Compound; Space group; System; Method; Remark; ²⁹Si A-tensor principal component of least magnitude [MHz]; Middle principal silicon-29 HFC value by magnitude [MHz]; ²⁹Si A-tensor eigenvalue of greatest magnitude [MHz]
4H-silicon carbide; P63mc; silicon-site boron paired with silicon-site vanadium, 4H polytype, charge -1, spin 1/2, on the hexagonal site of Si and the quasi-cubic site of Si, about C1 symmetry, nucleus: Si with 4 C at 1.88 to 1.90 Å, 3.01 Å from the atom with the most spin; HSE06; the isotropic part lacks core polarization; -20.6; -21.1; -24.3
c-silicon; -; S_Si-N_i complex, charge 0, spin 1/2, about Cs symmetry, nucleus: Si with 1 S at 2.34 Å and 3 Si at 2.34 to 2.36 Å, with the most spin, mean of 2 alike; HSE06; "the cell is far too small for this state; the isotropic part lacks core polarization"; -34.0; -34.3; -58.3